Simulation summary

Si(Hf) in orthorhombic HfO2 (space group #29) (net spin 0 μB at charge 0 and 1 μB at charge -1, in a metastable form at charge 0) was studied in HSE06 hybrid DFT (remark: such energies were too low in their lab check), where its vertical defect-to-conduction-band transition energy, initial charge -1 equals 3.27 eV and its vertical luminescence energy for valence-band hole capture, initial defect charge -1 equals 2.81 eV.
Te on O's site in bixbyite In2O3 (space group Ia-3) (net spin 0 μB at charge +6 and 1 μB at charge +5, in a metastable form at charge +6) was studied in HISS (remark: it has rearranged away from the named sites; a lower state was found; one charge is never the lowest (negative U); an unsure charge correction; such values missed their lab check), where its vertical defect-to-conduction-band transition energy, initial charge +5 equals 3.44 eV.
Within HISS, Ti(La) in A-type La2O3 (net spin 0 μB at charge +1 and 1 μB at charge 0) (remark: such values missed their lab check) is found to have a vertical defect-to-conduction-band transition energy, initial charge 0 of 3.26 eV.